First-principles data

amorphous ternary oxide containing gallium and zinc in a mole ratio of 1 to 5, Zn atom (bonded to 4 O and 1 H; to 4 O without the defect; 1.68 Å from the defect) at interstitial H (charge -1; as H on metal; nearest metals Zn at 1.7 Å, Zn at 1.7 Å, Ga at 2.9 Å, Zn at 3.2 Å and Zn at 3.2 Å); LAK on r2SCAN geometries (remark: such values missed their lab check; a learned potential made the glass; usually not the lowest form at this charge); quadrupole coupling C_Q of ⁶⁷Zn -15.0 MHz
aminated m-HfO2(001) (bridging NH2: 3.8 nm⁻², bridging OH: 3.8 nm⁻²), band of the rock of CH3 bonded to Si (the highest in wavenumber of 3 such; 3 modes per cell) at the reacting site after the step N-H* + SiMe3(NMe2) → N-SiMe3* + HNMe2, 1.1 nm² per periodic cell; rev-vdW-DF2 (remark: not checked against measurements; the product may have lower forms); infrared intensity (per cell, field normal to the surface) 130 km/mol